We ran r²SCAN+SOC on n-type carriers in orthorhombic LaBiO$_{3}$ (space group Pnma, orthorhombic) and found that its Seebeck coefficient at 900 K (doping 1e+18 per cm³) is -789 μV/K, its Seebeck coefficient at 900 K (doping 1e+19 per cm³) is -591 μV/K, its Seebeck coefficient at 900 K (doping 1e+20 per cm³) is -392 μV/K and its Seebeck coefficient at 900 K (doping 1e+21 per cm³) is -192 μV/K.

We ran HSE06+SOC on n-type carriers in delafossite copper indium oxide and found that its Seebeck coefficient at 900 K (doping 1e+18 per cm³) is -538 μV/K, its Seebeck coefficient at 900 K (doping 1e+19 per cm³) is -341 μV/K and its Seebeck coefficient at 900 K (doping 1e+20 per cm³) is -158 μV/K.

When holes in Mg2TeSe (space group I-42d) is calculated with HSE06+SOC, the Seebeck coefficient at 900 K (doping 1e+18 per cm³) is 745 μV/K, the Seebeck coefficient at 900 K (doping 1e+19 per cm³) is 547 μV/K, the Seebeck coefficient at 900 K (doping 1e+20 per cm³) is 351 μV/K and the Seebeck coefficient at 900 K (doping 1e+21 per cm³) is 166 μV/K.

We ran HSE06+SOC on n-type carriers in monoclinic MgZn$_{3}$W$_{4}$O$_{16}$ (space group P2, monoclinic) and found that its Seebeck coefficient at 900 K (doping 1e+18 per cm³) is -723 μV/K, its Seebeck coefficient at 900 K (doping 1e+19 per cm³) is -524 μV/K, its Seebeck coefficient at 900 K (doping 1e+20 per cm³) is -328 μV/K and its Seebeck coefficient at 900 K (doping 1e+21 per cm³) is -148 μV/K.

We ran HSE06+SOC on n-type carriers in langasite-type La$_{3}$Zn$_{3}$Ge$_{2}$SbO$_{14}$ and found that its Seebeck coefficient at 900 K (doping 1e+18 per cm³) is -535 μV/K, its Seebeck coefficient at 900 K (doping 1e+19 per cm³) is -338 μV/K and its Seebeck coefficient at 900 K (doping 1e+20 per cm³) is -157 μV/K.

We ran r²SCAN+SOC on n-type carriers in α-tin (remark: The undoped crystal's own electrons and holes change the coefficient by 10 μV/K or more up to 10¹⁹ per cm³ at 300 K, up to 10²⁰ at 600 K and up to 10²⁰ at 900 K, and the second set's often at heavier doping and lower temperature too. Those values hang on the overlap, and on giving electrons and holes the same relaxation time. r2SCAN can close a real gap. HSE06 gives these bands no gap) and found that its Seebeck coefficient at 900 K (doping 1e+18 per cm³) is -93 μV/K, its Seebeck coefficient at 900 K (doping 1e+19 per cm³) is -99 μV/K, its Seebeck coefficient at 900 K (doping 1e+20 per cm³) is -122 μV/K and its Seebeck coefficient at 900 K (doping 1e+21 per cm³) is -60 μV/K.

We ran r²SCAN+SOC on n-type carriers in triclinic Ag$_{2}$Te$_{4}$O$_{11}$ (space group P$\bar{1}$, triclinic) and found that its Seebeck coefficient at 900 K (doping 1e+18 per cm³) is -688 μV/K, its Seebeck coefficient at 900 K (doping 1e+19 per cm³) is -490 μV/K, its Seebeck coefficient at 900 K (doping 1e+20 per cm³) is -294 μV/K and its Seebeck coefficient at 900 K (doping 1e+21 per cm³) is -104 μV/K.

We ran HSE06+SOC on p-type transport in monoclinic Cd$_{2}$Sn$_{2}$Sb$_{3}$P (space group C2, monoclinic) and found that its Seebeck coefficient at 900 K (doping 1e+18 per cm³) is -64 μV/K, its Seebeck coefficient at 900 K (doping 1e+19 per cm³) is 291 μV/K, its Seebeck coefficient at 900 K (doping 1e+20 per cm³) is 197 μV/K and its Seebeck coefficient at 900 K (doping 1e+21 per cm³) is 81 μV/K.